Computed values

Ti2Ba2CsF11 (I-4m2) was studied in r2SCAN+U, where its energy of formation equals -3.83 eV per atom.

Within DFT-r2SCAN, IrNa2H5 (Pnma) is found to have a nearest neighbours (Ir–H) of 1.61 Å and a nearest neighbours (Na–H) of 2.33 Å.